Simulation summary

monoclinic Ta2O5(100) deposited on orthorhombic BiGaO3(010) by r2SCAN+rVV10 with HSE06 band edges → VBM of the film relative to the substrate -3.29 eV, CBM of the film relative to the substrate -1.55 eV
R-3m TlBiS2(01-12) on P63mc ZnS(10-10) by r2SCAN+rVV10 with HSE06 band edges → VBM of the film relative to the substrate 1.08 eV
tetragonal Cu2ZnGeTe4(001) deposited on tetragonal BaTiO3(210) by r2SCAN+rVV10 with HSE06 band edges → VBM of the film relative to the substrate 2.27 eV, CBM of the film relative to the substrate -0.62 eV
cubic BeS(111)B deposited on rhombohedral RbHoS2(0001) by r2SCAN+rVV10 with HSE06 band edges (remark: 4f levels left out) → VBM of the film relative to the substrate -3.54 eV, CBM of the film relative to the substrate -2.62 eV
F-43m YNiBi(110) on Fm-3m Mg2Si(110) by r2SCAN+rVV10 with HSE06 band edges → VBM of the film relative to the substrate 0.60 eV, CBM of the film relative to the substrate 0.28 eV
trigonal TiS2(0001) deposited on tetragonal Ba2ZrS4(001) by r2SCAN+rVV10 with HSE06 band edges → VBM of the film relative to the substrate 0.10 eV, CBM of the film relative to the substrate -0.64 eV
tetragonal KrF2(101) deposited on orthorhombic Ta3N5(023) by r2SCAN+rVV10 with HSE06 band edges → VBM of the film relative to the substrate -1.73 eV, CBM of the film relative to the substrate 0.68 eV
monoclinic HfO2(11-1) deposited on cubic RbHgF3(100) by r2SCAN+rVV10 with HSE06 band edges → VBM of the film relative to the substrate 0.13 eV, CBM of the film relative to the substrate 3.57 eV